Computed values

We ran HSE06 on a H interstitial defect paired with a H interstitial defect (Hᵢ–Hᵢ) in 3C-SiC in No. 216 (lowest-energy configuration for each charge state) (remark: not checked against measurements) and found that its P_min (q = 0), lowest principal value of the elastic dipole tensor P_ij (P > 0 for expansion) is 7.3 eV, its second-largest principal component of the elastic dipole tensor for charge state 0 (positive if the defect expands the lattice) is 8.5 eV and its highest principal component of the elastic dipole tensor, P_max (charge state 0, positive for expansion of the host) is 19.8 eV.
When a substitutional N impurity at the O site (NO) in monoclinic ZrO₂ in No. 14 (lowest-energy configuration for each charge state) is calculated with r²SCAN (remark: the supercell may bias an open shell's anisotropy; not checked against measurements), the minimum eigenvalue of the elastic dipole tensor P(q = +2), electron chemical potential at the VBM (positive for a defect that expands the host) is 0.6 eV, the P_2 (principal elastic dipole components ordered P_1 ≤ P_2 ≤ P_3, positive = expansive), q = +2, E_F = E_VBM is 4.4 eV and the largest principal value of the elastic dipole tensor in charge state +2 with the Fermi level at the VBM (positive for lattice expansion) is 9.2 eV.
When N on Ga's site in wurtzite GaN in P63mc (in its lowest form at each charge) is calculated with r²SCAN (remark: not checked against measurements), the minimum eigenvalue of the elastic dipole tensor P(q = +2), electron chemical potential at the VBM (positive for a defect that expands the host) is -8.9 eV, the P_2 (principal elastic dipole components ordered P_1 ≤ P_2 ≤ P_3, positive = expansive), q = +2, E_F = E_VBM is -2.9 eV and the largest principal value of the elastic dipole tensor in charge state +2 with the Fermi level at the VBM (positive for lattice expansion) is 12.4 eV.
When a substitutional O impurity at the P site paired with a missing Ga atom (OP–VGa) in cubic GaP (lowest-energy configuration for each charge state) is calculated with r²SCAN (remark: not checked against measurements), the minimum eigenvalue of the elastic dipole tensor P(q = -2), electron chemical potential at the VBM (positive for a defect that expands the host) is -15.8 eV, the P_2 (principal elastic dipole components ordered P_1 ≤ P_2 ≤ P_3, positive = expansive), q = -2, E_F = E_VBM is -15.8 eV and the largest principal value of the elastic dipole tensor in charge state -2 with the Fermi level at the VBM (positive for lattice expansion) is -8.6 eV.
When a substitutional P impurity at the O site (PO) in monoclinic HfO₂ in No. 14 (lowest-energy configuration for each charge state) is calculated with DD-r2SCAN (remark: not checked against measurements), the minimum eigenvalue of the elastic dipole tensor P(q = +1), electron chemical potential at the VBM (positive for a defect that expands the host) is 3.9 eV, the P_2 (principal elastic dipole components ordered P_1 ≤ P_2 ≤ P_3, positive = expansive), q = +1, E_F = E_VBM is 12.6 eV and the largest principal value of the elastic dipole tensor in charge state +1 with the Fermi level at the VBM (positive for lattice expansion) is 20.1 eV.
We ran PBEsol on a B interstitial defect (Bᵢ) in zinc-blende AlAs (most stable configuration on the diffusion path) (remark: a rival form or path lies close; not checked against measurements) and found that its minimum eigenvalue of the elastic dipole tensor P(q = +1), electron chemical potential at the VBM (positive for a defect that expands the host) is 5.9 eV, its P_2 (principal elastic dipole components ordered P_1 ≤ P_2 ≤ P_3, positive = expansive), q = +1, E_F = E_VBM is 5.9 eV and its largest principal value of the elastic dipole tensor in charge state +1 with the Fermi level at the VBM (positive for lattice expansion) is 11.9 eV.
When a substitutional Ga impurity paired with a substitutional Ga impurity (GaSi–GaSi) in diamond cubic Si in No. 227 (lowest-energy configuration for each charge state) is calculated with HSE06, the minimum eigenvalue of the elastic dipole tensor P(q = -1), electron chemical potential at the VBM (positive for a defect that expands the host) is 0.0 eV, the P_2 (principal elastic dipole components ordered P_1 ≤ P_2 ≤ P_3, positive = expansive), q = -1, E_F = E_VBM is 6.9 eV and the largest principal value of the elastic dipole tensor in charge state -1 with the Fermi level at the VBM (positive for lattice expansion) is 6.9 eV.
When a substitutional Al impurity at the Si site paired with a missing O atom (AlSi–VO) in α-quartz SiO₂ in No. 154 (lowest-energy configuration for each charge state) is calculated with r²SCAN (remark: not checked against measurements), the minimum eigenvalue of the elastic dipole tensor P(q = -1), electron chemical potential at the VBM (positive for a defect that expands the host) is -3.1 eV, the P_2 (principal elastic dipole components ordered P_1 ≤ P_2 ≤ P_3, positive = expansive), q = -1, E_F = E_VBM is 1.6 eV and the largest principal value of the elastic dipole tensor in charge state -1 with the Fermi level at the VBM (positive for lattice expansion) is 4.1 eV.
We ran HSE06 on O on N's site next to interstitial H in Si2N2O in Cmc21 (in its lowest form at each charge) (remark: not checked against measurements) and found that its P_min (q = 0), lowest principal value of the elastic dipole tensor P_ij (P > 0 for expansion) is -3.5 eV, its second-largest principal component of the elastic dipole tensor for charge state 0 (positive if the defect expands the lattice) is 1.4 eV and its highest principal component of the elastic dipole tensor, P_max (charge state 0, positive for expansion of the host) is 11.7 eV.
When interstitial Mg in beta-Ga2O3 in C2/m (in the lowest form on its migration path) is calculated with PBEsol (remark: a rival form or path lies close; not checked against measurements), the minimum eigenvalue of the elastic dipole tensor P(q = +2), electron chemical potential at the VBM (positive for a defect that expands the host) is 11.6 eV, the P_2 (principal elastic dipole components ordered P_1 ≤ P_2 ≤ P_3, positive = expansive), q = +2, E_F = E_VBM is 17.9 eV and the largest principal value of the elastic dipole tensor in charge state +2 with the Fermi level at the VBM (positive for lattice expansion) is 20.0 eV.
We ran DD-r2SCAN on an O interstitial defect (Oᵢ) in ZB InP (lowest-energy configuration for each charge state) and found that its P_min (q = 0), lowest principal value of the elastic dipole tensor P_ij (P > 0 for expansion) is 3.0 eV, its second-largest principal component of the elastic dipole tensor for charge state 0 (positive if the defect expands the lattice) is 3.2 eV and its highest principal component of the elastic dipole tensor, P_max (charge state 0, positive for expansion of the host) is 12.1 eV.
When interstitial F in Ta in Im-3m (in the lowest form on its migration path) is calculated with r²SCAN (remark: the same calculation in PBEsol missed its lab check), the lowest eigenvalue of the elastic dipole tensor (positive for lattice expansion) is 10.1 eV, the second-largest principal component of the elastic dipole tensor (positive if the defect expands the lattice) is 10.1 eV and the largest principal value of the elastic dipole tensor (positive for lattice expansion) is 16.3 eV.